Simulation summary

Calculations on an O atom (bonded to 1 In, 2 Ga and 1 Zn at 1.89 to 2.23 Å) in a-InGaZnO₄ (cooling rate 3 K/ps) (sample 3, generated by quenching, no defect introduced) with LAK on r²SCAN geometries (remark: such values missed their lab check; a learned potential made the glass) yield a nuclear quadrupole coupling constant C_Q of ¹⁷O of -2.74 MHz.